With LDA, we obtain for a (11-20)-oriented hexagonal Ni4InSb surface (P-6m2, No. 187) (film thickness 6.3 Å) an average nearest-neighbour interatomic distance of 2.487 Å, a film thickness measured between the outermost atomic centers of 4.808 Å and a min. internuclear distance of 2.439 Å.

Calculations on a neutral N interstitial in Hf4CN3 (Pm-3m) (32-atom cell, from the pure elements) with PBE yield a defect formation enthalpy ΔH_f of 3.18 eV.

Calculations on a (111)-oriented L12 TiCo3 surface (Pm-3m, No. 221) (film thickness 6.1 Å) with PBEsol yield a magnetization M of 0.74 μB per atom.

Calculations on a neutral vacancy on the P sublattice in tetragonal CaPd2P2 (I4/mmm, No. 139) (25-atom supercell, referenced to the pure elements) with PBEsol yield a defect formation enthalpy ΔH_f of 1.99 eV.